Computed values

Calculations on the reaction [C5H14NSi]* + Si2Cl6 → Cl* + [C5H14NSi]Si(SiCl3)Cl2* at a full inhibitor layer of (dimethylamino)trimethylsilane (bound by SiMe3(NMe2) → SiC5H14N* + ½ H2; 2.0 per nm²) on bare W(110) surface (1.48 nm² cell) with r²SCAN+rVV10 (remark: an unconfirmed saddle) yield a reacting Si-N distance at the transition state of 1.89 Å, a reacting Si-Cl distance at the transition state of 2.82 Å and a reacting Cl-W distance at the transition state of 5.81 Å. With r²SCAN+rVV10, we obtain for the reaction O-[C3H7Cl2Si]* + Hf(NMe2)4 → O-Hf(NMe2)3* + [C3H7Cl2Si]NMe2* (Hf(NMe2)4 = tetrakis(dimethylamido)hafnium) at a full inhibitor layer of trichloro(propyl)silane (bound by Si(nPr)Cl3 + H* → SiC3H7Cl2* + HCl; 2.5 per nm²) on a-HfO2 with a surface OH coverage of 6.7 per nm² (1.19 nm² cell) (remark: one patch of a glass that a learned potential made) a reacting Si-N distance at the transition state of 1.83 Å, a reacting Hf-O distance at the transition state of 2.12 Å, a reacting Si-O distance at the transition state of 2.52 Å and a reacting Hf-N distance at the transition state of 2.37 Å. With r²SCAN+rVV10, we obtain for the reaction N-[C2H6ClSi]* + Hf(NMe2)4 → N-Hf(NMe2)3* + [C2H6ClSi]NMe2 (Hf(NMe2)4 = tetrakis(dimethylamido)hafnium) at a full inhibitor layer of dichlorodimethylsilane (bound by SiMe2Cl2 + H* → SiC2H6Cl* + HCl; 2.6 per nm²), less one molecule per cell, on amorphous Si3N4 with 4.3 NH2 and 4.3 NH per nm² (1.16 nm² cell) (remark: an unconfirmed saddle; one patch of a glass that a learned potential made; the slab has a lower form) a shorter reacting Si-N distance at the transition state of 1.83 Å, a larger reactive Si-N separation at the transition state of 2.43 Å, a shorter reacting Hf-N distance at the transition state of 2.27 Å and a larger reactive Hf-N separation at the transition state of 2.87 Å. With r²SCAN+rVV10, we obtain for the reaction O-[C4H12NSi]* + Hf(NMe2)4 → O-Hf(NMe2)3* + [C4H12NSi]NMe2* (Hf(NMe2)4 = tetrakis(dimethylamido)hafnium) at a full inhibitor layer of bis(dimethylamino)dimethylsilane (bound by SiMe2(NMe2)2 + H* → SiC4H12N* + C2H7N; 2.3 per nm²), less one molecule per cell, on hydroxylated m-ZrO2(-111) with 4.5 × 10¹⁴ bridging OH/cm² (1.33 nm² cell) (remark: an unconfirmed saddle) a reacting Si-N distance at the transition state of 1.89 Å, a reacting Hf-O distance at the transition state of 2.13 Å, a reacting Si-O distance at the transition state of 2.29 Å and a reacting Hf-N distance at the transition state of 2.37 Å. Calculations on the reaction O-[C3H9Si]* + Hf(NMe2)4 → O-Hf(NMe2)3* + [C3H9Si]NMe2 (Hf(NMe2)4 = tetrakis(dimethylamido)hafnium) at a full inhibitor layer of (dimethylamino)trimethylsilane (bound by SiMe3(NMe2) + H* → SiC3H9* + C2H7N; 0.7 per nm²) on methylated a-SiO2 representing SiOCH, with surface densities of 2.8 nm⁻² for Si-CH3 and 1.4 nm⁻² for OH (1.45 nm² cell) with r²SCAN+rVV10 (remark: an unconfirmed saddle; one patch of a glass that a learned potential made; the slab may have a lower form) yield a reacting Si-N distance at the transition state of 2.39 Å, a reacting Hf-O distance at the transition state of 2.71 Å, a reacting Si-O distance at the transition state of 1.75 Å and a reacting Hf-N distance at the transition state of 2.14 Å. With r²SCAN+rVV10, we obtain for the reaction O-[C4H12NSi]* + Mo(NtBu)2(NMe2)2 → O-Mo(NtBu)2(NMe2)* + [C4H12NSi]NMe2 (Mo(NtBu)2(NMe2)2 = bis(tert-butylimido)bis(dimethylamido)molybdenum) at a full inhibitor layer of bis(dimethylamino)dimethylsilane (bound by SiMe2(NMe2)2 + H* → SiC4H12N* + C2H7N; 1.8 per nm²) on a-Al2O3 with a surface OH coverage of 7.2 per nm² (1.11 nm² cell) (remark: an unconfirmed saddle; one patch of a glass that a learned potential made; the slab has a lower form) a reacting Si-N distance at the transition state of 1.83 Å, a reacting Mo-O distance at the transition state of 2.12 Å, a reacting Si-O distance at the transition state of 2.26 Å and a reacting Mo-N distance at the transition state of 2.30 Å. With r²SCAN+rVV10, we obtain for the reaction O-[C3H9Si]* + Hf(NMe2)4 → O-Hf(NMe2)3* + [C3H9Si]NMe2 (Hf(NMe2)4 = tetrakis(dimethylamido)hafnium) at a full inhibitor layer of (dimethylamino)trimethylsilane (bound by SiMe3(NMe2) + H* → SiC3H9* + C2H7N; 3.4 per nm²), less one molecule per cell, on a-InGaZnO4 with a surface OH coverage of 6.9 per nm² (1.16 nm² cell) (remark: one patch of a glass that a learned potential made; the slab has a lower form) a reacting Si-N distance at the transition state of 1.89 Å, a reacting Hf-O distance at the transition state of 2.28 Å, a reacting Si-O distance at the transition state of 2.01 Å and a reacting Hf-N distance at the transition state of 2.37 Å.